Calculated properties

According to ωB97M-V/SMD//B3LYP-D4, Ge-O bond cleavage in GeH3-OH by HCl in aqueous solution (with 3 extra water molecules treated explicitly, 1 mol L⁻¹ preassembled etchant, via an associative pathway) (remark: this method missed its lab check; no saddle was found, so a constrained structure stands in for it) has a Gibbs free energy of TS2 (Ge–O bond cleavage) relative to the separated reactants at 25 °C of -1.0 kJ mol⁻¹.
According to ωB97M-V/SMD//B3LYP-D4, acetic acid-induced Si–O scission in Si(OSiH3)(OH)2-OSiH3 (a cluster mimicking SiO2) in aqueous medium (extra explicit waters: 3, etchant: 1 M, mechanism: associative) (remark: this method missed its lab check; in ωB97M-V/SMD it lies below a neighboring minimum, so is no barrier from that side) has a ΔG‡(TS2, H transfer) measured from the separated reactants at 25 °C of 73.8 kJ mol⁻¹.
At the ωB97M-V/SMD//B3LYP-D4 level, the cleavage of the Ti–O bond by HF in water for the TiF3-OTi(OH)3 cluster model of TiO2 (plus 3 explicit H2O, etchant conc. 1 M, route beginning with attachment of the incoming group to the metal) (remark: this method missed its lab check; no saddle was found, so a constrained structure stands in for it; includes the metal's uptake of water; the metal may hold too few waters; forms with a further bridge, which can be much lower, were left out) shows a Gibbs free energy of TS2 (Ti–O bond cleavage) relative to the separated reactants at 25 °C of -10.7 kJ mol⁻¹.
At the LC-ωPBE-D3(BJ)/SMD//B3LYP-D4 level, Si-N bond breaking by HF(aq) in a cluster model of polysilazane or H-rich silicon nitride (SiH(NH2)2-NHSiH3) (extra explicit waters: 3, etchant: 1 M, mechanism: associative) (remark: this method missed its lab check; in ωB97M-V/SMD it lies below a neighboring minimum, so is no barrier from that side) shows a ΔG‡(TS2, H transfer) measured from the separated reactants at 25 °C of -13.0 kJ mol⁻¹ and a ΔG(TS4) vs. separated reactants (H transfer, 25 °C) of -37.5 kJ mol⁻¹.